{"formula": "SrZnIn2Sn", "sg": "I4mm", "xc": "DFT (LDA)", "remark": "doubtful: it includes the strain energy of another functional's geometry", "formation energy [eV per atom]": -0.35}
{"formula": "MgGeSbAs", "sg": "I212121", "case": "1 + 1 superlattice", "xc": "PET-MAD-S 1.6 (machine-learned potential)", "shear modulus (Hill average) [GPa]": 22.99, "Young's modulus (Hill average) [GPa]": 59.52, "highest zone-centre vibration of the computed cell [cm⁻¹]": 280.2, "Poisson's ratio (Hill average)": 0.295, "longitudinal speed of sound in a polycrystal [km/s]": 4.251, "transverse speed of sound in a polycrystal [km/s]": 2.293}
{"formula": "Hf2ZnN", "sg": "Cmcm", "xc": "DFT-r2SCAN", "density [g/cm³]": 12.11, "mean distance to the nearest neighbour [Å]": 2.295, "lattice constant a [Å]": 3.225, "lattice constant b [Å]": 16.96, "lattice constant c [Å]": 4.375, "mean distance from Hf to its 2 nearest neighbours [Å]": 2.217}
{"formula": "CrB", "sg": "Cmcm", "xc": "BEEF-vdW", "remark": "doubtful: it includes the strain energy of another functional's geometry", "formation energy [eV per atom]": -0.51, "measured": "formation enthalpy -75.4 kJ/mol (orthorhombic)"}
{"formula": "SrMgNiPdSi2", "sg": "P2/c", "case": "2 + 2 superlattice", "xc": "DFT-r2SCAN", "density [g/cm³]": 4.999, "mean distance to the nearest neighbour [Å]": 2.576, "lattice constant a [Å]": 7.272, "lattice constant b [Å]": 8.383, "lattice constant c [Å]": 7.264, "β of the conventional cell [°]": 90.08}
{"formula": "CuHg2BSe4", "sg": "I-4", "xc": "WC", "computed band gap [eV]": 0.00}
{"formula": "TaNbV2Cr2", "sg": "P-4m2", "case": "2 + 2 superlattice", "xc": "SevenNet-l3i5 (machine-learned potential)", "shear modulus (Hill average) [GPa]": 47.44, "Young's modulus (Hill average) [GPa]": 132.6, "Poisson's ratio (Hill average)": 0.397, "longitudinal speed of sound in a polycrystal [km/s]": 5.521, "transverse speed of sound in a polycrystal [km/s]": 2.282, "elastic Debye temperature [K]": 314.8}
{"formula": "MoWBC2", "sg": "Pmm2", "case": "2 + 2 superlattice", "xc": "DFT-r2SCAN", "formation energy [eV per atom]": 0.35}
{"formula": "YScC3N6", "sg": "P21/m", "case": "2 + 2 superlattice", "xc": "DFT (LDA)", "remark": "doubtful: it includes the strain energy of another functional's geometry", "formation energy [eV per atom]": -1.01}
{"formula": "Ca2In2S5", "case": "sheet, two layers, parallel, S over a deeper S", "xc": "r2SCAN+rVV10", "binding energy of the two layers [J/m²]": 0.250}
{"formula": "half-Heusler YbPtSb", "xc": "DFT-PBEsol", "computed band gap [eV]": 0.00}
{"formula": "Cs2LaScCd2S6", "sg": "C2/m", "case": "1 + 1 superlattice", "xc": "PET-OMat-S (machine-learned potential)", "shear modulus (Hill average) [GPa]": 14.10, "Young's modulus (Hill average) [GPa]": 35.41, "highest zone-centre vibration of the computed cell [cm⁻¹]": 309.2, "Poisson's ratio (Hill average)": 0.256, "longitudinal speed of sound in a polycrystal [km/s]": 3.267, "transverse speed of sound in a polycrystal [km/s]": 1.872}